DFT results

Within r2SCAN+rVV10, BaSnI in R-3m, no. 166 is found to have an average volume per atom of 42 Å³/atom.

Within r2SCAN+rVV10, TlCu3TiSe4 in P-43m is found to have an average volume per atom of 24 Å³/atom.

Ba3Al2N4 in Pnna, no. 52 was studied in r²SCAN, where its average volume per atom equals 18 Å³/atom.

BaGaF in Cmcm, no. 63 was studied in r²SCAN, where its average volume per atom equals 26 Å³/atom.